Computed values

Task: estimate the HSE06 result for a Ta$_{\mathrm{Ti}}$ center in rutile titanium(IV) oxide (No. 136) (charge 0, spin 1/2, about C2v symmetry, nucleus: Ta with 6 O at 1.96 to 1.99 Å, part of the defect, 8.86 Å from the atom with the most spin) (remark: transition-metal guests' couplings missed their lab check; the defect's images may have set the spin's place; the PAW potential made test molecules' isotropic parts too large; the isotropic part lacks core polarization; in a test radical the isotropic part was over 25% off the all-electron value).
Answer: principal ¹⁸¹Ta hyperfine value (smallest in size) 1.84 MHz, principal ¹⁸¹Ta hyperfine value (middle in size) 1.84 MHz and principal ¹⁸¹Ta hyperfine value (largest in size) 1.90 MHz

Q: What does transition-state theory with Eckart tunneling on ωB97M-V//ωB97X-D3(BJ) give for the ligand redistribution GaH$_2$(CH$_3$)(g) + SiH$_4$(g) → GaH$_3$(g) + SiH$_3$CH$_3$(g) (remark: not checked against measurements)?
A: The log10 of the rate constant in cm³ molecule⁻¹ s⁻¹ (100 °C, high-pressure limit) is -29.9, the log10 of the rate constant in cm³ molecule⁻¹ s⁻¹ (200 °C, high-pressure limit) is -26.4, the log10 of the rate constant in cm³ molecule⁻¹ s⁻¹ (300 °C, high-pressure limit) is -24.1 and the log10 of the rate constant in cm³ molecule⁻¹ s⁻¹ (400 °C, high-pressure limit) is -22.4.

Q: What does PBEsol ΔSCF on r²SCAN geometries give for Sc on Hf's site next to a vacancy of O in monoclinic HfO2 (P21/c) (charge -1, on the O site with 4 Hf at 2.14 to 2.25 Å, atom: O with 2 Hf at 2.02 to 2.10 Å and 1 Sc at 2.06 Å, 2.1 Å from the defect) (remark: such values missed their lab check)?
A: The core-level O 1s binding-energy shift (relative to the same site in the perfect crystal) is -0.56 eV and the core-level O 1s binding-energy shift (relative to the mean over O's sites in the perfect crystal) is -0.80 eV.

Q: What does CCSD(T) with a fixed core hole on r²SCAN+rVV10 geometries give for a C atom (bonded to 3 H and C) of gaseous propionic acid (EtCOOH) (isolated molecule)?
A: The core-level C 1s binding-energy shift (relative to C bonded to 4 H in gaseous CH4) is 0.09 eV.